MgO (space group Fm-3m), Al on Mg's site, in its lowest form at each charge | HSE (remark: not checked against measurements) | one third of the trace of the isotropic elastic dipole tensor, Tr(P)/3, in the +1 charge state with the Fermi energy at the valence-band edge (positive if the defect expands the lattice) -3.6 eV